DFT results

CdC2Br2 (R-3m) / r2SCAN+D4 / V/N 22.4 Å³ per atom
FeNb3Se8 (P-3m1) / r2SCAN+rVV10 / energy by which FM order is favored over the best competing order -33 meV per magnetic atom
MnAlB3O7 (Cmme), double counting: following, bands: pbesol, kelvin: 600 / PBEsol+DMFT at 600 K / DMFT magnetic-ion character of the band-edge states (lesser of the two edge values, 0 if there is no gap or a broad band defines it) 27 %
CoMnCr2Te6 (P-31m) / DFT-r2SCAN / formation enthalpy -0.36 eV/atom